Computed values

We ran GGA-PBE on an AsGaInN(11-20) slab (space group P3m1) (5.6 Å thick layer) and found that its surface energy γ is 0.07 J/m2.
We ran PW91 on an AuCu3-type LaTl3(111) slab (8.3 Å thick layer) (remark: doubtful: it includes the strain energy of another functional's geometry) and found that its surface energy γ is 0.56 J/m2.
When a CN2Ti2V(11-20) slab (space group P3m1) (5.9 Å thick layer) is calculated with GGA-PBEsol, the surface energy γ is 3.07 J/m2.
When a Ge3NiPt2Ti3(100) slab (space group I-4m2) (8.3 Å thick layer) is calculated with MACE-MPA-0 (machine-learned potential), the surface energy γ is 1.64 J/m2.
We ran DFT-LDA on a NaNbO3(11-20) slab (space group R3c) (11.0 Å thick layer) (remark: doubtful: it includes the strain energy of another functional's geometry) and found that its surface energy γ is 1.21 J/m2.
We ran GGA-PBEsol on a rutile O2V(100) slab (11.4 Å thick layer) (remark: doubtful) and found that its surface energy γ is 0.67 J/m2.
When the (110) surface of anatase TiO2 (space group I41/amd) (5.3 Å film) is calculated with Buckingham (force field), the surface energy γ is 2.16 J/m2. In experiments on TiO2 (anatase, I41/amd), the mean surface energy is 0.74 J/m² (anhydrous surface).
We ran PET-OMAD-S (machine-learned potential) on an ordered Ta0.25Nb0.75(110) slab (space group Fm-3m) (9.4 Å thick layer) and found that its surface energy γ is 2.21 J/m2.
When an ordered Sc0.6In0.4N(010) slab (space group Immm) (6.9 Å thick layer) is calculated with PET-OMAD-S (machine-learned potential), the surface energy γ is 1.06 J/m2.
When a NSr2(11-20) slab (space group R-3m) (9.5 Å thick layer) is calculated with PET-OMAD-S (machine-learned potential), the surface energy γ is 0.47 J/m2.
We ran GGA-PBEsol on a Te2Ti(001) slab (space group Fd-3m) (5.4 Å thick layer) and found that its surface energy γ is 0.42 J/m2.
When a monoclinic Ga2O3(110) slab (6.0 Å thick layer) is calculated with GGA-PBEsol (remark: doubtful: it includes the strain energy of another functional's geometry), the surface energy γ is 1.22 J/m2.
We ran MACE-MPA-0 (machine-learned potential) on a B1 AgCl(001) slab (16.8 Å thick layer) and found that its surface energy γ is 0.14 J/m2.
We ran EAM (force field) on an AgCo3(100) slab (space group I4/mmm) (7.4 Å thick layer) and found that its surface energy γ is 1.59 J/m2.
When a NOTa(100) slab (space group C2/m) (12.4 Å thick layer) is calculated with PW91 (remark: doubtful: it includes the strain energy of another functional's geometry), the surface energy γ is 0.95 J/m2.
We ran GGA-PBEsol on an α-O5V2(010) slab (11.7 Å thick layer) and found that its surface energy γ is 0.69 J/m2.